Calculations on ZnGePAs (I212121, no. 24) with GGA-PBE yield a maximum distance from Ge to its first-shell neighbors of 2.459 Å.